Computed values

According to DFT-PBEsol, the hexagonal Sc6PtTe2 (10-10) surface (P-62m) (thickness t = 20.1 Å) has a surface formation energy of 0.96 J/m^2.
According to r²SCAN+rVV10, the cubic AuBiAs (001) surface (P2_13) (thickness t = 13.1 Å) has a surface formation energy of 0.63 J/m^2.